Computed values

Formula; Space group; System; Theory; Remark; Result
P–Lu pair (neutral atoms, isolated); -; pair potential normalized to the Coulomb repulsion of the bare nuclei, lowest electronic state obtained; scalar-relativistic r²SCAN; not checked against measurements; "ratio of the interatomic potential to the unscreened nuclear Coulomb repulsion at 1.2 Å 0.00374; ratio of the interatomic potential to the unscreened nuclear Coulomb repulsion at 1.3 Å 0.00259; ratio of the interatomic potential to the unscreened nuclear Coulomb repulsion at 1.4 Å 0.00178; ratio of the interatomic potential to the unscreened nuclear Coulomb repulsion at 1.5 Å 0.00118; ratio of the interatomic potential to the unscreened nuclear Coulomb repulsion at 1.6 Å 0.000726; ratio of the interatomic potential to the unscreened nuclear Coulomb repulsion at 1.8 Å 8.77e-05"
an O vacancy with added F near the interface of amorphous SiO2 on amorphous InGaZnO4 (model 2); -; 3.4 Å into the amorphous InGaZnO4 from interface 2; HISS; "one site in one model; includes a wider rearrangement of the stack; a lower structure may be missing; not checked against measurements"; "binding energy of F relative to a free F atom (positive if bound), Fermi level at the VBM of amorphous InGaZnO4 2.97 eV; F binding energy with E_F at midgap of a-InGaZnO4 (free-atom reference, positive = bound) 4.74 eV"
freestanding (011)-oriented ZrO2 thin film 8 cation layers thick, cut from the ferroelectric orthorhombic Pca2_1 phase; -; polar axis [001], adsorbates: Cl⁻ (positive face) and H⁺ (negative face), 1 each per 38 Å²; one-shot HSE06 on r²SCAN+rVV10 orbitals and geometries; "not checked against measurements; sensitive to the arrangement of H; the k-mesh can miss a band edge"; "electron affinity E_vac − E_C (bulk E_C, surface with positive bound polarization charge) 3.88 eV; electron affinity from the bulk CBM at the negative polar surface 1.26 eV"
SiGe (F-43m) with Sn on 3.7% of the Ge sites (8.7×10²⁰ cm⁻³); -; ordered alloy, periodic array of neutral dopants, at the undoped r2SCAN lattice, no spin-orbit coupling; r²SCAN; not checked against measurements; "computed E_g (undoped host) 0.774 eV; computed occupied–unoccupied gap of the doped cell on the sampled k-grid 0.740 eV"
Al/Ir-terminated IrAl(110) with adsorbed BC; -; -; r²SCAN+rVV10//rev-vdW-DF2; the same calculation in rev-vdW-DF2 missed its lab check; ΔE_form with BH3, CH4 and H2 gases as the energy reference 1.28 eV
NH2/OH/NH-terminated amorphous Si2N2O (1.7, 3.4 and 3.4 groups/nm², respectively); -; AsH3 adsorbed, in-plane cell area 1.18 nm², pressure of the gas 10 Pa; transition-state theory on r²SCAN+rVV10; "not checked against measurements; one patch of a glass that a learned potential made; the slab has a lower form"; log10 of the equilibrium site occupancy (fraction of sites) by the intact molecule at 250 °C, neglecting reactions -8.2
Li-Ga co-doped wurtzite ZnO with 4.17% Li and 4.17% Ga on the cation sites; -; zero stress, one Zn44Li2Ga2O48 special quasirandom structure (SQS), single-domain; HSE06; not checked against measurements; "piezoelectric stress coefficient e33 1.15 C/m2; piezoelectric stress coefficient e31 -0.56 C/m2; piezoelectric stress coefficient e15 -0.42 C/m2; piezoelectric stress constant e31,f of a clamped thin film -1.10 C/m2"
Br–In pair (neutral atoms, isolated); -; lowest-energy state found, classical scattering from the repulsive branch, In incident on Br at rest, as a function of laboratory energy; scalar-relativistic r²SCAN; not checked against measurements; "cross-section for nuclear stopping at an energy of 244 eV 570 eV Å²; cross-section for nuclear stopping at an energy of 731 eV 1090 eV Å²; cross-section for nuclear stopping at an energy of 2437 eV 2040 eV Å²; cross-section for nuclear stopping at an energy of 7311 eV 3190 eV Å²"
α-quartz SiO2; P3221, trigonal; nearest-neighbor Ga_Si–C_Si pair, charge 0, C1 symmetry, local vibrational mode: the highest of 2, mainly a stretch of O-C; PBEsol at r²SCAN's lattice; its lab check passed, but had no case like this; ν_harm 1611 cm⁻¹
cubic Al; Fm-3m, cubic; Ti-S complex (substitutional Ti and off-center substitutional S on two Al sites), 108-atom host supercell; PBEsol on rescaled r²SCAN geometries; "not checked against measurements; takes r2SCAN's k-mesh correction, which is too large for this functional; may include binding to the vacancy beside S; the interaction reaches far, so further shells and periodic images may matter; only an order of magnitude, with no vibrational entropy"; "common logarithm of the equilibrium pair formation constant at 100 °C (pairs over the product of unbound solutes, each normalised per host atom, at infinite dilution) 3.9; common logarithm of the equilibrium pair formation constant at 400 °C (pairs over the product of unbound solutes, each normalised per host atom, at infinite dilution) 2.6"
second transition state in the aqueous cleavage of the Si-O bond of SiF3-OAs(OH)2 (a cluster model of arsenic-doped oxide) by acid hydrolysis with H3O⁺; -; "3 further explicit waters, etchant at 1 mol/L, associative path; at this point: H transfer"; ωB97M-V/SMD//B3LYP-D4; -; "Wiberg bond order between the central Si and the leaving O 0.70; IAO charge on the central Si atom 2.01 e; IAO-derived partial atomic charge on the O being displaced -0.96 e"
amorphous InGaZnO4 with a low mass density of 5.24 g cm⁻³; -; "O atom (bonded to 4 In; 2.97 Å from the defect) at an O vacancy (charge 0; the missing O was bonded to 2 In and 1 Ga; nearest metals In at 2.4 Å, In at 2.5 Å, Ga at 3.1 Å, Ga at 3.4 Å and In at 3.5 Å)"; HSE06 on r²SCAN geometries; "such values missed their lab check; a learned potential made the glass"; oxygen-17 quadrupolar coupling C_Q -2.87 MHz
amorphous In-Ga-Zn oxide (In:Ga:Zn = 2:1:2); -; "O atom (bonded to 2 In and 2 Zn; 2.90 Å from the defect) at an O vacancy holding one H (charge +1; as H on metal; the missing O was bonded to 3 In; nearest metals In at 2.1 Å, In at 2.1 Å, In at 2.6 Å, In at 3.3 Å and Zn at 3.5 Å)"; r²SCAN; "such values missed their lab check; a learned potential made the glass"; "oxygen-17 quadrupolar coupling C_Q -1.99 MHz; η (EFG) 0.42"
wurtzite GaN; P63mc; Fe on Ga's site, net spin 5 μB at charge 0 and 4 μB at charge -1; HSE06; "this level is far from its measurements; such energies were too low in their lab check"; "E_opt (vertical), electron photoionization to the conduction band from charge -1 1.04 eV; vertical emission energy for recombination of a valence band hole with the defect in charge state -1 2.17 eV"
interstitial C at the asymmetric 35.4° grain boundary (1 -4 1)/(-11 -4 5) (Σ27) in bcc Mo; -; site ranked 1 of 67 from the most stable by a learned potential, 0.79 solute atoms per nm²; PBEsol + Landauer transport; "the same calculation in r2SCAN missed its lab check on pure metals' clean boundaries; the solute changed the boundary's structure"; "Δγ_GB (specific resistance change from the clean GB) 0.026 fΩ m²; area-specific resistance 0.934 fΩ m²; mean electron reflection probability for incidence from the (1 -4 1) grain 54.4 %; mean electron reflection probability for incidence from the (-11 -4 5) grain 53.7 %; Landauer conductance per unit area 0.5786 ×10¹⁵ S/m²"
orthorhombic Y5Pd2In4; Pbam, orthorhombic; r2SCAN cell and atomic positions, with b > a > c; r²SCAN + Boltzmann transport with a constant mean free path; not checked against measurements; "transverse ordinary magnetoresistance Δρ/ρ_0 (three-axis mean, B × mean free path = 100 T·nm) 3.6 %; transverse ordinary magnetoresistance Δρ/ρ_0 (three-axis mean, B × mean free path = 1000 T·nm) 74 %; longitudinal orbital MR (three-axis average, field × mean free path = 100 T nm) 1.4 %; longitudinal orbital MR (three-axis average, field × mean free path = 1000 T nm) 18 %"
tetragonal MoSi2; I4/mmm, tetragonal; substrate-free layer, 0.78 nm thick, parallel to the (001) plane, 6 atomic planes, both sides ending in Si 1.29 Å above the adjacent Mo plane as cut, ordered Cl overlayer adsorbed on the upper side at 9.7 atoms nm⁻², current in the [110] direction at 300 K; r²SCAN; "not checked against measurements; the adsorbed atoms are so close that they probably repel and overlap; for the clean film: very sensitive to the Fermi level"; fraction of the adsorbate-free film's ballistic conductance along the same lattice direction 1.57
zinc-blende GaSb; F-43m, cubic; point defect C_Sb, defect charge of -1; GGA-PBEsol; -; distance between C and its 4 nearest Ga neighbours 2.09 Å
indium gallium oxide (amorphous, 1 In per 1 Ga); -; "O atom (bonded to 1 In and 2 Ga; to 3 Ga without the defect; 3.95 Å from the defect) at interstitial H (charge -1; as H on metal; nearest metals Ga at 1.8 Å, In at 2.0 Å, In at 2.7 Å, In at 3.1 Å and In at 3.4 Å)"; r²SCAN; "such values missed their lab check; a learned potential made the glass; usually not the lowest form at this charge; includes a lasting rearrangement of the glass; the sign means little, as η is near 1"; "oxygen-17 quadrupolar coupling C_Q 4.59 MHz; η (EFG) 0.96"
the gas-phase reaction Mo(CO)5(PF3) → Mo(CO)4(PF3) + CO; -; -; PBE0-D3(BJ); this method missed its lab check; "bond-breaking enthalpy at 298 K 174.4 kJ mol⁻¹; reaction entropy at 298 K and 1 bar 142 J/(mol K)"
indium zinc oxide (amorphous, 1 In per 2 Zn); -; "O atom (neighbours Zn at 1.90 Å (which has 4 O), Zn at 1.95 Å (4 O), In at 2.08 Å (4 O); 2.97 Å from the defect) at an O vacancy (charge +1; the missing O was bonded to 1 In and 2 Zn; nearest metals Zn at 1.9 Å, In at 2.0 Å, Zn at 2.9 Å, Zn at 3.3 Å and Zn at 3.4 Å)"; r²SCAN; "not checked against measurements; a learned potential made the glass; it may ionize in a larger cell; this form is never the stable one in HSE06"; "A_iso(¹⁷O) -104 MHz; ¹⁷O hyperfine tensor eigenvalue closest to zero -89.0 MHz; intermediate-magnitude ¹⁷O A-tensor principal component -89.0 MHz; largest-magnitude principal value of the ¹⁷O hyperfine tensor -134 MHz"
amorphous oxide with a metal composition of In:Ga:Zn = 2:1:3; -; "Zn atom (neighbours O at 1.89, 1.92, 2.02 and 2.16 Å; nearest metal Zn at 2.66 Å; 2.46 Å from the defect) at an O vacancy (charge +1; the missing O was bonded to 1 In and 2 Zn; nearest metals In at 1.4 Å, Zn at 2.5 Å, Zn at 2.8 Å, In at 3.0 Å and Zn at 3.2 Å)"; r²SCAN; "not checked against measurements; a learned potential made the glass; the isotropic part lacks core polarization; this form is never the stable one in HSE06"; "isotropic HFCC of ⁶⁷Zn -8.4 MHz; principal ⁶⁷Zn hyperfine coupling constant of smallest magnitude -6.8 MHz; ⁶⁷Zn HFC tensor principal value of intermediate magnitude -8.2 MHz; ⁶⁷Zn hyperfine principal value (largest in magnitude) -10.1 MHz"
zinc-blende GaAs; -; nearest-neighbor H_i–V_Ga pair, charge -1, spin 1/2, about Cs symmetry, nucleus: As with 4 Ga at 2.45 to 2.47 Å, 4.14 Å from the atom with the most spin, mean of 2 alike; DD-PBE0 on HSE06 geometries; probably depends on the cell's size; local spin population from Voronoi analysis 0.025 electrons
indium gallium oxide (amorphous, 1 In per 5 Ga); -; "In atom (bonded to 6 O; 3.97 Å from the defect) at an O vacancy holding one H (charge +1; as H on metal; the missing O was bonded to 3 Ga; nearest metals Ga at 1.9 Å, Ga at 2.1 Å, Ga at 2.3 Å, In at 3.0 Å and Ga at 3.4 Å)"; r²SCAN; "such values missed their lab check, which had only other elements; a learned potential made the glass"; "¹¹⁵In NQCC (C_Q) -201 MHz; η (EFG) 0.77"